First-principles data

ordered Zr0.5Ti0.5B2 in P6/mmm, spin-orbit: if heavy
functional: r²SCAN
r2SCAN resistivity of a square wire of width 8 nm at 300 K, including any spin-orbit correction: 26.4 micro-ohm cm

InSb10Te in P3m1
functional: r2SCAN+rVV10
principal plasma energy ratio ħω_p,mid/ħω_p,max: 1
solar-weighted absorptance of a planar surface: 33 %
visible light transmittance of a film 10 nm thick: 10 %
−ε1/ε2 at 633 nm: 0.10
spectral reflectance at 633 nm: 65 %
polarization contrast in reflectance at 633 nm: 5 points